tetragonal Bi$_{2}$O$_{3}$ [P4/nmm], orbitals: Bi O / r²SCAN+D4 / Bi p contribution to the monolayer conduction band minimum: 81 % / O s-orbital character of the CBM in the freestanding monolayer: 8 % / O p contribution to the monolayer conduction band minimum: 1 %